{"compound": "ScTe₂", "space_group": "C2/m, monoclinic", "system": "Ti at the Sc position (Ti(Sc)), 1-in-10 replacement", "method": "r²SCAN+SOC", "DOS near EF (about ±0.4 eV) [states/eV per atom]": 0.275}
{"compound": "Sc6PtSe5", "space_group": "C2/m", "system": "(010) surface, 5.7 Å film", "method": "r²SCAN", "electron affinity (EA) [eV]": 2.95}
{"compound": "ZrNbSb", "space_group": "Pnma", "system": "(100) surface, 3.7 Å film", "method": "r²SCAN+SOC", "E_vac − EF [eV]": 3.55}
{"compound": "SbAlTe₃(100)", "space_group": "P1̄, triclinic", "system": "film thickness 8.1 Å", "method": "N12-SX", "ionisation energy [eV]": 5.52}